First-principles data

Compound, Space group, Case, Functional, Remark, Result
amorphous Si₃N₄ with 4.3×10¹⁴ cm⁻² NH₂ and 4.3×10¹⁴ cm⁻² NH, -, "reaction N-[C4H8O]* + HfI4 → N-HfI3* + [C4H8O]I* at a full inhibitor layer of butanal (bound by butanal → C4H8O*; 0.9 per nm²), supercell area of 1.16 nm²", r²SCAN+rVV10, an unconfirmed saddle; one patch of a glass that a learned potential made; the slab has a lower form, reacting C-I distance at the transition state 3.89 angstrom; reacting Hf-N distance at the transition state 2.09 angstrom; reacting C-N distance at the transition state 2.86 angstrom; reacting Hf-I distance at the transition state 2.93 angstrom
amorphous indium gallium zinc oxide with an atomic ratio of In:Ga:Zn = 2:1:1, -, "In atom (bonded to 7 O; 2.99 Å from the defect) at an O vacancy holding two H (charge +2; as one H on metal and a hydroxyl; the missing O was bonded to 3 In and 1 Zn; nearest metals Zn at 1.8 Å, In at 2.1 Å, In at 2.4 Å, In at 2.4 Å and Ga at 3.8 Å)", LAK on r²SCAN geometries, "such values missed their lab check, which had only other elements; a learned potential made the glass; the sign means little, as η is near 1", C_Q(¹¹⁵In) 157 MHz
amorphous InGaZnO₄ (a-InGaZnO₄), -, "Ga atom (neighbours O at 1.82, 1.83, 1.98, 1.98 and 2.15 Å; nearest metal In at 3.03 Å; 2.52 Å from the defect) at interstitial H (charge +1; as a hydroxyl; nearest metals Ga at 2.5 Å, In at 2.7 Å, In at 2.8 Å, Ga at 3.1 Å and In at 3.1 Å)", DFT (r2SCAN), such values missed their lab check; a learned potential made the glass, C_Q(⁷¹Ga) -24.1 MHz; quadrupolar asymmetry parameter ηQ 0.13
the gas-phase reaction SiH3(OMe) → SiH2 + MeOH, -, -, transition-state theory on CCSD(T)//PBE0-D3(BJ), not checked against measurements, decadic logarithm of k∞ in s⁻¹ at a temperature of 200 °C -22.2; decadic logarithm of k∞ in s⁻¹ at a temperature of 300 °C -15.9; decadic logarithm of k∞ in s⁻¹ at a temperature of 400 °C -11.5
H_O (one H on an O site) in amorphous In-Ga-Zn oxide with In:Ga:Zn = 3:1:2, -, -, HSE06 (relaxed in HSE06), a learned potential made the glass; not checked against measurements; in r2SCAN it would probably ionise first at some sites, "σ(Em,min) over sites, metal-bound H → OH, q = +1 0.44 eV; standard deviation over sites of the lowest single-hop migration barrier for H moving between metal atoms, charge state +1 0.45 eV"
zinc blende boron phosphide, #216, "P-site O, off-centre O configuration, q = -1, n_def = 1 × 10^20 cm^-3, phonon–electron scattering omitted", r²SCAN + T-matrix and Boltzmann transport, this method missed its lab check on dopants that give free carriers, κ_lat at 300 K with the defects modeled as pure mass disorder 390 W/mK; lattice thermal conductivity at 300 K with defect scattering from force-constant changes only 147 W/mK
"bare Ru(0001) vs. amorphous Si₃N₄ (4.3 nm⁻² NH₂, 4.3 nm⁻² NH)", -, "initial uptake of tricarbonyl(2,3-dimethylbutadiene)ruthenium after the inhibitor trimethoxy(propyl)silane (100 Pa; a full layer wherever it stays), P_prec = 10 Pa", transition-state theory on optB88-vdW//r²SCAN+rVV10 (no better than guessing on published processes), "r2SCAN+rVV10 missed its lab check on sticking probabilities; first steps on ideal surfaces, not a film's selectivity; one patch of a glass that a learned potential made; the slab has a lower form; this approach missed its lab check on selectivity; uptake on Ru(0001) may be too high", base-10 logarithm of the uptake rate on Ru(0001) relative to Si₃N₄ at 150 °C -3.7; base-10 logarithm of the uptake rate on Ru(0001) relative to Si₃N₄ at 250 °C -3.5; base-10 logarithm of the uptake rate on Ru(0001) relative to Si₃N₄ at 350 °C -3.3
coherent epitaxial Ir film on Ag(110), -, θ = 2 ML, r²SCAN+rVV10, -, "electronic work function (EWF) 5.58 eV; shortest adlayer–Ag(substrate) interatomic distance, first adlayer 3.11 angstrom; Bader partial charge per atom in the first layer -0.12 e; absolute value of the Hirshfeld-projected spin moment per atom, top layer 0.00 μB; top-layer d-band centroid relative to the Fermi energy -1.94 eV"
transition state for diffusion of B into the ferromagnetic Co(0001) surface, -, "B areal density 2.1 nm⁻², path endpoints: lowest-energy sites on the surface and up to 2.15 Å below it", rev-vdW-DF2, -, "ν⊥(B) (lower of two modes perpendicular to the path, fixed host) 697 cm^-1; higher of the two B vibrational frequencies perpendicular to the path (host atoms fixed) 701 cm^-1"
amorphous HfO₂ film surface with an areal OH density of 6.7/nm², -, "reaction [C4H9N]H* + Hf(NMe2)4 → [C4H9N]Hf(NMe2)3* + HNMe2 (Hf(NMe2)4 = tetrakis(dimethylamido)hafnium) at a full inhibitor layer of butylamine (bound by BuNH2 + OH* → C4H10N* + H2O; 4.2 per nm²), 1.19 nm² surface unit cell, gas-phase pressure of 10 Pa", transition-state theory on ωB97M-V//r²SCAN+rVV10, not checked against measurements; one patch of a glass that a learned potential made; with estimated vibrations, log10(k/s⁻¹) from the adsorbed state at 250 °C -14.7
Ta(NH2)Cp2 adsorbed on N-terminated ε-TaN(10-11), -, -, rev-vdW-DF2, -, minimum adsorbate–surface Ta–N distance 2.10 angstrom; shortest bond from adsorbate Ta to surface Ta 2.88 angstrom; minimum adsorbate–surface C–Ta distance 2.36 angstrom; minimum adsorbate–surface H–Ta distance 2.11 angstrom; minimum adsorbate–surface N–Ta distance 2.17 angstrom; largest Ta-C bond length inside the adsorbate 2.47 angstrom
amorphous In-Zn oxide (In:Zn = 2:1), -, "O atom (bonded to 3 In and 1 Zn at 2.02 to 2.24 Å), defect-free, quenched sample 1", DFT (r2SCAN), such values missed their lab check; a learned potential made the glass, ¹⁷O quadrupole coupling constant (C_Q) -2.09 MHz; quadrupolar asymmetry parameter ηQ 0.57
B1 magnesium oxide, -, "O-site Se, zero net charge", hybrid DFT (HSE06), -, radial distance R of the 6 nearest Mg atoms from Se 2.30 angstrom; Se–Mg bond-stretching force constant (6 nearest Mg neighbours) 10.3 eV/Å²
"polar orthorhombic (Pca21) HfO₂ with 12.5% Ce on the cation sites, the dopants clustered on neighbouring sites", -, "unstressed Hf₂₈Ce₄O₆₄ supercell, single-domain, long axis labelled 1, positive 3 along the polarization relative to the fluorite parent phase", r²SCAN+rVV10, -, "piezoelectric tensor component e33 at fixed internal coordinates 0.62 C/m2; e33 − e33^(0), with e33^(0) the clamped-ion term -2.19 C/m2; frozen-ion elastic constant C33 438 GPa"
fluorinated wurtzite ZnO(101̄0) with 11.9 F/nm², -, "reaction Zn(CH3)* + F* → Zn vacancy + ZnF(CH3)(g) at a top Zn atom (originally bonded to 4 F and 1 O), cell area 1.34 nm²", r²SCAN+rVV10, "not checked against measurements; the surface is metastable, as it has a lower form", E_des of the etch product 1.92 eV
Ti(C₆H₆)(NH₂)(ads) → Ti(C₆H₆)(ads) + NH₂(ads) on mixed-terminated (N/Ti) TiN(100), -, -, harmonic transition-state theory on optB88-vdW//rev-vdW-DF2, the same calculation in rev-vdW-DF2 missed its lab check on barriers, "log10 of the forward rate constant in s⁻¹ at 200 °C -2.8; log10 of the forward rate constant in s⁻¹ at 300 °C 0.0; log10 of the forward rate constant in s⁻¹ at 400 °C 1.9; log₁₀(k_−1/s⁻¹), reverse step, per site with θ = 1 for each reacting adsorbate, T = 300 °C 10.7"
cubic copper (Cu), #225, "unsupported 3.1-nm-thick nanosheet with (111) faces, made, at 300 K, for charge transport in the [12̄1] direction in a slab of 15 atomic planes", PBEsol on rescaled r²SCAN geometries, not checked against measurements, width-normalized ballistic conductance 43.6 G₀/nm; G_ballistic/A 1.10 ×10¹⁵ S/m²; ballistic G/A as a fraction of the bulk value 0.963; (σ/τ)/(σ/τ)_bulk at equal constant τ 0.935
5-layer stack of WSe2 in AbA BcB CaC AbA BaB stacking, -, "stacking listed bottom to top, anions in uppercase", DFT-LDA, not checked against measurements, average electrostatic potential at the atoms of layer 2 relative to those of layer 1 (layers numbered from the bottom) -52.1 mV; average electrostatic potential at the atoms of layer 3 relative to those of layer 2 (layers numbered from the bottom) -65.7 mV; average electrostatic potential at the atoms of layer 4 relative to those of layer 3 (layers numbered from the bottom) -64.2 mV; average electrostatic potential at the atoms of layer 5 relative to those of layer 4 (layers numbered from the bottom) -14.5 mV
electron-induced gas-phase heterolytic cleavage of SiH(NiPr₂) to SiH⁻ and NiPr₂⁺ with rearrangement of the cation, -, -, PBE0-D3(BJ)//ωB97X-D3(BJ), not checked against measurements, thermochemical onset at 0 K 7.71 eV
wurtzite CdSe, P63mc, Mo on Cd's site, r²SCAN+rVV10 with HSE06 band edges, such peaks were too low in GaN, PL band maximum ħω_max for radiative capture of a VBM hole in charge state +1 0.59 eV
"indium zinc oxide (amorphous, 1 In per 3 Zn)", -, "O atom (bonded to 3 Zn; 3.41 Å from the defect) at an O vacancy (charge 0; the missing O was bonded to 1 In and 3 Zn; nearest metals Zn at 1.7 Å, In at 1.9 Å, Zn at 1.9 Å, Zn at 2.2 Å and Zn at 3.0 Å)", DFT (r2SCAN), such values missed their lab check; a learned potential made the glass; it may ionize in a larger cell, ¹⁷O quadrupole coupling constant (C_Q) 4.34 MHz; quadrupolar asymmetry parameter ηQ 0.69
wurtzite-structure AlN with 16.7% of its cation sites occupied by Sc, -, "(0001)-oriented film at 0% biaxial strain, single Al₄₀Sc₈N₄₈ special quasirandom structure", DFT (r2SCAN), not checked against measurements, unit-cell parameter a 3.184 angstrom; lattice constant c 5.007 angstrom
gas-phase ion-pair formation e⁻ + SnH3Ph → SnH2Ph⁺ + H⁻ + e⁻, -, -, B2GP-PLYP-D3(BJ)//ωB97X-D3(BJ), not checked against measurements, thermochemical onset at 0 K 9.26 eV
4H-silicon carbide, -, "interstitial O atom, 4H phase, +1 charge state, spin-1/2 state, near-Cs symmetry", hybrid DFT (HSE06), -, combined contribution of all carbon atoms to the net spin magnetisation 0.87 electrons; combined contribution of all oxygen atoms to the net spin magnetisation 0.05 electrons; combined contribution of all silicon atoms to the net spin magnetisation 0.07 electrons